Computed values

According to CCSD(T)//PBE0-D3(BJ), the gas-phase reaction Ti(NMe2)3(O2CH) → Ti(NMe2)3 + O2CH (remark: not checked against measurements; a large T1 diagnostic; the program warned about an electronic state) has a BDE at 298 K of 512.5 kJ/mol. At the CCSD(T)//PBE0-D3(BJ) level, the gas-phase reaction Cu(nacnac) → Cu + nacnac (nacnac: N,N'-dimethyl-2,4-pentanediiminato) (remark: not checked against measurements; the program warned about an electronic state) shows a BDE at 298 K of 380.8 kJ/mol.